First-principles data

tetragonal Mn2Fe4Pt3Ni3 in P4mm, tetragonal
functional: MACE-MPA-0 (machine-learned potential)
elastic constant C44: 115.6 GPa
Poisson's ratio (Hill average): 0.300

tetragonal CrFePd6 in P4/mmm, tetragonal
functional: MACE-MPA-0 (machine-learned potential)
elastic constant C44: 106.7 GPa
highest zone-centre vibration of the computed cell: 204.8 cm⁻¹
Poisson's ratio (Hill average): 0.299
longitudinal speed of sound in a polycrystal: 5.048 km/s
transverse speed of sound in a polycrystal: 2.703 km/s
elastic Debye temperature: 364.6 K

tetragonal Ta2Pt in I4/mcm, tetragonal
functional: EAM (force field)
elastic constant C44: 66.77 GPa
Poisson's ratio (Hill average): 0.361
longitudinal speed of sound in a polycrystal: 3.983 km/s
transverse speed of sound in a polycrystal: 1.857 km/s
elastic Debye temperature: 238.5 K

trigonal Rb2LiCrBr6 in P-3m1, trigonal
functional: GGA-PBEsol
elastic constant C44: 1.07 GPa
largest spin moment on one atom: 2.858 μB
Poisson's ratio (Hill average): 0.332

tetragonal NbAu2Zn3 in P4/mmm, tetragonal
functional: MACE-MPA-0 (machine-learned potential)
elastic constant C44: 52.02 GPa
Poisson's ratio (Hill average): 0.370
longitudinal speed of sound in a polycrystal: 3.878 km/s
transverse speed of sound in a polycrystal: 1.764 km/s
elastic Debye temperature: 234.6 K

NaCrSe2 in R3m
functional: SevenNet-0 (machine-learned potential)
elastic constant C44: 16.67 GPa
Poisson's ratio (Hill average): 0.302
longitudinal speed of sound in a polycrystal: 4.080 km/s
transverse speed of sound in a polycrystal: 2.172 km/s
elastic Debye temperature: 261.1 K

tetragonal CuIn2AsTe2 in I-4m2, tetragonal
functional: GGA-PBEsol
elastic constant C44: 30.01 GPa
Poisson's ratio (Hill average): 0.314
longitudinal speed of sound in a polycrystal: 3.712 km/s
transverse speed of sound in a polycrystal: 1.934 km/s
elastic Debye temperature: 209.3 K

trigonal Ba2SrBi2 in P-3m1, trigonal
functional: GGA-PBEsol
elastic constant C44: 13.76 GPa
highest zone-centre vibration of the computed cell: 101.6 cm⁻¹
energy of mixing from Sr3Bi2 and Ba3Bi2 in the P-3m1 structure: 17.09 meV/atom
Poisson's ratio (Hill average): 0.314
longitudinal speed of sound in a polycrystal: 2.638 km/s
transverse speed of sound in a polycrystal: 1.373 km/s

MgPb3SnS5 in R3m
functional: PET-MAD-S 1.6 (machine-learned potential)
elastic constant C44: 42.02 GPa
Poisson's ratio (Hill average): 0.292
longitudinal speed of sound in a polycrystal: 3.939 km/s
transverse speed of sound in a polycrystal: 2.134 km/s
elastic Debye temperature: 244.1 K

hexagonal TiPdIn in P-62m, hexagonal
functional: SevenNet-l3i5 (machine-learned potential)
elastic constant C44: 26.37 GPa
Poisson's ratio (Hill average): 0.424
longitudinal speed of sound in a polycrystal: 4.213 km/s
transverse speed of sound in a polycrystal: 1.532 km/s
elastic Debye temperature: 198.3 K

trigonal PdSnF6 in P-31c, trigonal
functional: SevenNet-0 (machine-learned potential)
remark: doubtful: the cell is unstable against strain in DFT
elastic constant C44: 13.42 GPa
Poisson's ratio (Hill average): 0.314

trigonal SrCaNi3 in P3m1, trigonal
functional: PET-OMat-S (machine-learned potential)
elastic constant C44: 5.33 GPa
Poisson's ratio (Hill average): 0.296

trigonal Na2ThP2 in P-3m1, trigonal
functional: SevenNet-0 (machine-learned potential)
elastic constant C44: 28.68 GPa
Poisson's ratio (Hill average): 0.263
longitudinal speed of sound in a polycrystal: 4.144 km/s
transverse speed of sound in a polycrystal: 2.350 km/s
elastic Debye temperature: 268.0 K

tetragonal ordered Zn0.8Cd0.2S0.8Se0.2 in I-4, tetragonal
functional: Stillinger-Weber (force field)
elastic constant C44: 37.59 GPa
highest zone-centre vibration of the computed cell: 451.3 cm⁻¹
energy of mixing from Cd5S4Se and Zn5S4Se in the I-4 structure: 9.740 meV/atom
Poisson's ratio (Hill average): 0.313
longitudinal speed of sound in a polycrystal: 5.146 km/s
transverse speed of sound in a polycrystal: 2.685 km/s

tetragonal Fe6CoNi3 in P4mm, tetragonal
functional: EAM (force field)
elastic constant C44: 96.89 GPa
Poisson's ratio (Hill average): 0.348

tetragonal InAl8 in I4/mmm, tetragonal
functional: SevenNet-0 (machine-learned potential)
elastic constant C44: 7.69 GPa
Poisson's ratio (Hill average): 0.443
longitudinal speed of sound in a polycrystal: 4.504 km/s
transverse speed of sound in a polycrystal: 1.439 km/s
elastic Debye temperature: 187.3 K

tetragonal Hf4TaN4 in I4/m, tetragonal
functional: MACE-MPA-0 (machine-learned potential)
elastic constant C44: 106.8 GPa
Poisson's ratio (Hill average): 0.304
longitudinal speed of sound in a polycrystal: 5.291 km/s
transverse speed of sound in a polycrystal: 2.809 km/s
elastic Debye temperature: 401.1 K

trigonal Zr4CSb2As in P-3m1, trigonal
functional: PET-OMAD-S (machine-learned potential)
elastic constant C44: 111.1 GPa
Poisson's ratio (Hill average): 0.280
longitudinal speed of sound in a polycrystal: 5.348 km/s
transverse speed of sound in a polycrystal: 2.954 km/s
elastic Debye temperature: 364.4 K

tetragonal Nb2RhCo2 in P4/mbm, tetragonal
functional: SevenNet-0 (machine-learned potential)
elastic constant C44: 41.32 GPa
Poisson's ratio (Hill average): 0.430
longitudinal speed of sound in a polycrystal: 5.215 km/s
transverse speed of sound in a polycrystal: 1.825 km/s
elastic Debye temperature: 253.8 K

trigonal Ta3TiC2Sn2 in P3m1, trigonal
functional: PET-OMat-S (machine-learned potential)
elastic constant C44: 92.23 GPa
Poisson's ratio (Hill average): 0.283
longitudinal speed of sound in a polycrystal: 4.810 km/s
transverse speed of sound in a polycrystal: 2.647 km/s
elastic Debye temperature: 351.6 K

hexagonal CaAlAsO in P63mc, hexagonal
functional: SevenNet-l3i5 (machine-learned potential)
elastic constant C44: 24.43 GPa
Poisson's ratio (Hill average): 0.286
longitudinal speed of sound in a polycrystal: 5.172 km/s
transverse speed of sound in a polycrystal: 2.832 km/s
elastic Debye temperature: 352.1 K

tetragonal Zr2AuZn in P4/mmm, tetragonal
functional: PET-MAD-S 1.6 (machine-learned potential)
elastic constant C44: 54.62 GPa
Poisson's ratio (Hill average): 0.385

trigonal ordered TiTa0.5Nb0.5C in P3m1, trigonal
functional: PET-OMat-S (machine-learned potential)
elastic constant C44: 30.58 GPa
Poisson's ratio (Hill average): 0.334

Ge in P43212
functional: Tersoff (force field)
elastic constant C44: 22.91 GPa
Poisson's ratio (Hill average): 0.229
Vickers hardness (empirical estimate): 3.326 GPa
longitudinal speed of sound in a polycrystal: 3.363 km/s
transverse speed of sound in a polycrystal: 1.995 km/s
elastic Debye temperature: 235.5 K
experiment: Ge (Fd-3m): Poisson's ratio = 0.28, longitudinal speed of sound = 5400 m/s, or 5.4 km/s, transverse speed of sound = 3.1 km/s (293 K); Ge (diamond type, Fd-3m): Debye temperature = 360 K; Ge (diamond, Fd-3m): Knoop hardness = 780 kgf/mm² (300 K)